Calculated properties

| Compound | Space group | Case | Theory | Remark | E_f [eV/atom] | measured |
|---|---|---|---|---|---|---|
| barium diiodide | Pnma | - | GGA-PBE | doubtful: it includes the strain energy of another functional's geometry | -1.9 | formation enthalpy -602.9 kJ/mol (298 K) |
| ε-molybdic oxide | - | - | LDA | - | -2.3 | MoO3 (orthorhombic MoO3 type, Pnma): formation enthalpy -180.3 kcal/mol, or -1.955 eV/atom (298 K) |
| Mg2 S1 Se1 Te2 Zn2 | Pm | - | AM05 | - | -0.7 | - |
| MnFeCoNi | Pmm2 | - | r2SCAN+rVV10 | doubtful: it includes the strain energy of another functional's geometry | 0.1 | - |
| Cr3B4 | Immm | - | GGA-PBE | doubtful: it includes the strain energy of another functional's geometry | -0.4 | formation enthalpy -281.2 kJ/mol, or -0.4163 eV/atom (orthorhombic, 298 K) |
| Cd5STe4 | Imm2 | - | revTPSS | doubtful: it includes the strain energy of another functional's geometry | -0.4 | - |
| Ca1 Hg1 P1 | P-62m | - | PET-OMAD-S (machine-learned potential) | - | -0.6 | - |
| Ga2 In1 La3 Pt3 | Amm2 | - | r²SCAN | - | -1.1 | - |
| Ag1 Br2 Cl3 Li1 Na3 | Imm2 | - | PET-MAD-S 1.6 (machine-learned potential) | - | -1.7 | - |
| Ba3SrAg8As8 | I4/mmm | - | r²SCAN | doubtful: it includes the strain energy of another functional's geometry | -0.6 | - |
| Hf1 Se2 Te2 Zr1 | Pm | two-dimensional structure, layer count 1 | PBE+D3(BJ) | - | -1.0 | - |
| Nb1 Pd1 Se6 Ta1 | Cm | - | rev-vdW-DF2 | doubtful: it includes the strain energy of another functional's geometry | -0.7 | - |
| Ga4 Pt1 | Ccce | - | GGA-PBEsol | - | -0.3 | - |
| C3 Ge1 Si3 Sn1 | P3m1 | - | PET-OMat-S (machine-learned potential) | - | 0.4 | - |
| In5 Ta3 | Im-3m | - | PET-OMAD-S (machine-learned potential) | - | 0.4 | - |
| HfZrTi2Si8 | Cm | - | MACE-MPA-0 (machine-learned potential) | - | -0.6 | - |